formula & system & method & remark & initial-state O 1s binding-energy shift (relative to its element's mean in the defect-free film) [eV] & initial-state O 1s binding-energy shift (relative to the same atom without the defect) [eV] \\
\hline
InGaZnO$_{4}$ in the amorphous phase & O atom (bonded to 2 In and 2 Ga; 2.79 Å from the defect) at an O vacancy (charge +2; the missing O was bonded to 1 In, 1 Ga and 1 Zn; nearest metals Ga at 2.3 Å, In at 2.5 Å, Zn at 2.7 Å, Ga at 2.7 Å and Ga at 3.2 Å) & r2SCAN meta-GGA & not checked against measurements; a learned potential made the glass; without the cell's charged background, about 0.2 eV higher per unit of positive charge; with the core hole its sign may differ & 1.12 & 0.50 \\